Y2AgGe2 (space group P4/mbm, no. 127), (100) biaxial strain, ε = +2%; GGA-PBE; E_strained − E_unstrained: 7.142 meV per atom; average in-plane stress (tensile positive): 2.679 GPa
MoWSe4 (space group P-3m1, no. 164), uniaxial [11-20] strain of -0.5%; GFN1-xTB (tight binding); E_strained − E_unstrained: 0.224 meV per atom; uniaxial stress σ (positive in tension): -0.748 GPa
GeSiO4 (space group P21, no. 4), (001) biaxial strain, ε = -0.5%; rVV10 (remark: doubtful: it includes the strain energy of another functional's geometry); E_strained − E_unstrained: -0.680 meV per atom
Hg2Cd3S2Te3 (space group Cm, no. 8), +3% (001) biaxial strain, out-of-plane dimension fixed; Stillinger-Weber (force field); E_strained − E_unstrained: 17.98 meV per atom; average in-plane stress (tensile positive): 3.044 GPa
rutile MgF2 (space group P42/mnm), +1.5% biaxial strain in the (001) plane; PET-MAD-S 1.6 (machine-learned potential); E_strained − E_unstrained: 2.970 meV per atom; average in-plane stress (tensile positive): 2.870 GPa
ZrHfO4 (space group P-4m2, no. 115), (001) biaxial strain, ε = -3%; PET-OMat-S (machine-learned potential); E_strained − E_unstrained: 36.92 meV per atom; average in-plane stress (tensile positive): -17.95 GPa
4H-SiC, (0001) biaxial strain, ε = -1.5%; MEAM (force field); E_strained − E_unstrained: 9.143 meV per atom; average in-plane stress (tensile positive): -9.461 GPa
Sb2Te3, ultrathin sheet, under an in-plane biaxial strain of +0.5%; DFT-LDA; E_strained − E_unstrained: 0.346 meV per atom; mean in-plane 2D stress (positive = tensile): 0.403 N/m